Formula, Space group, Case, Theory, Result
SrSbO2Cl, P21/m, "(010) surface, 12.5 Å film", PBEsol, calculated min. direct gap 3.231 eV
Fe13Si3, "Pm-3m, cubic", "Fe-site Os (site 3 of 4), 1 out of 26", LDA, average DOS within approximately ±0.4 eV of the Fermi level 1.076 states/eV per atom; spin polarization near the Fermi level 24.26 %; cell spin magnetic moment 39.55 μ_B; largest atomic spin magnetic moment 2.351 μ_B